Within ωB97M-V without VV10//ωB97X-D3(BJ), gaseous GaMe (name: methylgallium) is found to have a dipole moment of 0.27 D. Within HSE06 (relaxed in HSE06), the O-site N dopant in amorphous InGaZnO (In/Ga/Zn = 1/3/2) (O site, originally CN = 3 with r(O–Ga) = 1.86, 1.89 Å and r(O–In) = 2.19 Å, E$_C$ − E$_F$ = 0, w.r.t. ½N$_2$ and ½O$_2$) (remark: a learned potential made the glass; not checked against measurements, and a related check on crystals missed; one site in one model; includes a lasting rearrangement of the glass) is found to have a formation energy (charge +1) of 5.92 eV.